Computed values

At the r2SCAN+rVV10 level, the band of the Al-O stretch of OH bonded to two Al and Hf (mixed with the motion of the slab's own bonds; Hf-O stretch of OH bonded to Hf; one mode per cell) at the reacting site after the step O-HfCl3* + H2O → O-HfCl2(OH)* + HCl (earlier: HfCl4 binds at O-H and loses Cl as HCl) on hydroxylated α-Al<sub>2</sub>O<sub>3</sub>(0001) (15.3 bridging OH/nm²) (1.4 nm² supercell) (remark: not checked against measurements; the product may have lower forms; less sure, as it couples to atoms that were held) shows a per-cell infrared absorption intensity for light polarized normal to the surface of 0.1 km/mol.
At the DFT-PBEsol level, the band of the antisymmetric Si-O stretch of O bonded to C and Si (mixed with the skeletal bend at Si bonded to C and three O; one mode per cell) at the reacting site after the step O-H* + Si(nPr)(OMe)3 → O-Si(nPr)(OMe)2* + MeOH on SiO<sub>2</sub>(101) (α-cristobalite, 4.9 single silanols/nm²) (1.6 nm² supercell) (remark: not checked against measurements; the product may have lower forms) shows a per-cell infrared absorption intensity for light polarized normal to the surface of 7.1 km/mol.
At the rev-vdW-DF2 level, the band of the wag of NH2 bonded to Hf and Si (the higher in wavenumber of 2 such; one mode per cell) at the reacting site after the step N-H* + Hf(OMe)4 → N-Hf(OMe)3* + MeOH on (0001) surface of β-Si<sub>3</sub>N<sub>4</sub> bearing 6.0 NH<sub>2</sub> and 6.0 NH per square nanometer (1.5 nm² supercell) (remark: not checked against measurements; the product may have lower forms) shows a per-cell infrared absorption intensity for light polarized normal to the surface of 41 km/mol.
According to rev-vdW-DF2, the band of the skeletal bend at C bonded to two C and N (mixed with the skeletal bend at CH bonded to two C and Ru; the 2nd highest in wavenumber of 3 such; one mode per cell) at the reacting site after the step aniline → NHPh* + H* (aniline dissociates at a bond to H) on uncovered (0001) face of ruthenium (1.0 nm² supercell) (remark: not checked against measurements; the product may have lower forms) has a per-cell infrared absorption intensity for light polarized normal to the surface of 0.0 km/mol.
At the DFT-PBEsol level, the band of the twist of SiH2 bonded to Ge and Si (mixed with the wag of SiH2 bonded to Ge and Si; one mode per cell) at the reacting site after the step Si2H6(g) → Si2H5* + H* (at the two atoms of one dimer (bare Si and bare Ge)) on Si(001)-2×1 surface without adsorbates (2.4 nm² supercell) (remark: not checked against measurements; the product may have lower forms) shows a per-cell infrared absorption intensity for light polarized normal to the surface of 0.0 km/mol.
At the DFT-PBEsol level, the band of the antisymmetric C-H stretch of CH3 bonded to N (the lower in wavenumber of 2 such; one mode per cell) at the reacting site after the step O-H* + SiMe2(NMe2)2 → O-SiMe2(NMe2)* + HNMe2 on hydroxylated m-HfO<sub>2</sub>(-111) with 2.3 terminal and 2.3 bridging OH groups per nm² (1.3 nm² supercell) (remark: not checked against measurements; the product may have lower forms; rough, from few k-points) shows an absolute IR intensity A per cell (E ∥ surface, both directions summed) of 10 km/mol.
According to r2SCAN+rVV10, the band of the antisymmetric C-H stretch of CH3 bonded to C (6 modes per cell) at the reacting site after the step O-H* + Hf(NEtMe)4 → O-Hf(NEtMe)3* + HNEtMe on OH/H-terminated Ge(100)-(2×1) (one of each per dimer, all OH on the same side of the dimer row) (1.3 nm² supercell) (remark: not checked against measurements; this method's intensities are noisy on Si and Ge, and weak ones by twofold or more; the product may have lower forms) has a per-cell infrared absorption intensity for light polarized normal to the surface of 46 km/mol.
At the DFT-PBEsol level, the band of the In-F stretch of F bonded to In (one mode per cell) on fluorinated bixbyite In2O3(111), with 10.1 F per nm² (1.8 nm² supercell) (remark: not checked against measurements; one of several forms of this termination; noisy force constants; rough, from few k-points) shows an absolute IR intensity A per cell (E ∥ surface, both directions summed) of 22 km/mol.
At the DFT-PBEsol level, the band of the S-H stretch of SH2 bonded to Zn (the 3rd highest in wavenumber of 6 such; one mode per cell) on zinc-blende ZnS(110), with one H2S for each top Zn, a third of them split into SH and H (1.2 nm² cell) (remark: not checked against measurements; rough, from few k-points) shows an absolute IR intensity A per cell (E ∥ surface, both directions summed) of 2400 km/mol.
At the r2SCAN+rVV10 level, the band of the bend of NH bonded to three Al (the lower in wavenumber of 2 such; 2 modes per cell) at the reacting site before the step N-H* + HfCl4 → N-HfCl3* + HCl on AlN(10-10) with 1 ML NH<sub>2</sub> atop surface Al and 1 ML H atop surface N (one per site) (0.9 nm² supercell) (remark: not checked against measurements) shows a per-cell infrared absorption intensity for light polarized normal to the surface of 1.5 km/mol.
According to r2SCAN+rVV10, the band of the bend of OH bonded to In and Zn (the higher in wavenumber of 2 such; one mode per cell) on a-InGaZnO<sub>4</sub> (6.9 OH/nm²) (1.2 nm² supercell) (remark: not checked against measurements; one small patch, and a learned potential made the glass) has a per-cell infrared absorption intensity for light polarized normal to the surface of 2.7 km/mol.
At the rev-vdW-DF2 level, the band of the antisymmetric P-H stretch of PH2 bonded to P (one mode per cell) at the reacting site after the step PH3(g) + H* → PH2* + H2(g) (at a surface P atom; with one H on each dimer) on H-covered In0.5Ga0.5P(001)-2×2 (1.3 nm² cell) (remark: not checked against measurements; the product may have lower forms) shows a per-cell infrared absorption intensity for light polarized normal to the surface of 0.8 km/mol.